Computed values

compound & symmetry & method & shear modulus [GPa] & Young's modulus [GPa] \\
\hline
SnO & P213 & DFT-r2SCAN & 21 & 54 \\
rhombohedral TlBiTe2 & R3m, no. 160 & DFT-r2SCAN & 15 & 37 \\
rhombohedral Li2MgSe2 & R3m, no. 160 & r2SCAN+rVV10 & 20 & 53 \\
rhombohedral MgZnO2 & R-3m, no. 166 & DFT-r2SCAN & 92 & 236 \\
kagome Fe3Sn2 & R-3m & DFT-r2SCAN & 43 & 110 \\
hexagonal Sr2PtCuSb2 & P-6m2, no. 187 & r2SCAN+rVV10 & 32 & 83 \\
triclinic LiW3O8 & P-1, no. 2 & DFT-r2SCAN & 74 & 186 \\
orthorhombic PtSi2 & Pnnm, no. 58 & DFT-r2SCAN & 79 & 203 \\
monoclinic Pb2MoO4 & Pc, no. 7 & r2SCAN+U & 17 & 44 \\
trigonal BaPr3Cu4 & P3m1, no. 156 & r2SCAN+rVV10 & 10 & 29 \\
K5Li2Sr2Te3 & P-3m1 & DFT-PBEsol & 4 & 11 \\
monoclinic Cu2Pa4O11 & C2/c, no. 15 & r2SCAN+U & 42.6 & 116 \\
rhombohedral Ra7Th(BO3)6 & R-3, no. 148 & DFT-r2SCAN & 24 & 60 \\
trigonal CaFe2As2 & P-3m1, no. 164 & DFT-r2SCAN & 38 & 97 \\
orthorhombic K2Na2Ca2Hg2BiSbAs2 & Pmn21, no. 31 & DFT-r2SCAN & 20 & 49 \\
monoclinic OsW2Te4 & C2/m, no. 12 & r2SCAN+rVV10 & 50 & 128 \\